DFT results

According to r2SCAN+rVV10, Cs3Pd3In5 [P-6m2] has a ρ of 4.65 g/cc, an E_coh of 2.98 eV per atom and a density of states at the Fermi level of 0.491 per eV per atom.
At the PBEsol level, TaNbV₁₆N₁₈ [P6̄m2] shows a ρ of 7.17 g/cc, an energy above the convex hull of competing phases of 25 meV/atom and a density of states at the Fermi level of 0.14 per eV per atom.
According to r2SCAN+rVV10, VTeO4F [P21] has a ρ of 4.62 g/cc, an energy above the convex hull of competing phases of 34 meV/atom and an E_coh of 4.82 eV per atom.
At the r2SCAN+rVV10 level, Na3As [P6/mmm] shows a ρ of 1.84 g/cc and an E_coh of 2.07 eV per atom. Experiment gives Na3As (hexagonal, P63/mmc) a density of 2.328 g/cm³.
At the r2SCAN level, Hf₂N₂Po [P6₃/mmc] shows a ρ of 11.61 g/cc, an E_coh of 6.38 eV per atom and a density of states at the Fermi level of 0.16 per eV per atom.
According to r2SCAN+rVV10, Ag₂MnSiSe₄ [Pmn2₁] has a ρ of 5.25 g/cc, an energy above the convex hull of competing phases of 25 meV/atom and an E_coh of 3.64 eV per atom.
At the r2SCAN level, Ni₂RuPt₄Ag₂ [P3̄m1] shows a ρ of 15.33 g/cc, an energy above the convex hull of competing phases of 72 meV/atom, an E_coh of 4.92 eV per atom and a density of states at the Fermi level of 0.80 per eV per atom.
At the r2SCAN level, TlSmMo₂O₈ [P4/nnc] shows a ρ of 6.03 g/cc and an energy above the convex hull of competing phases of -22 meV/atom.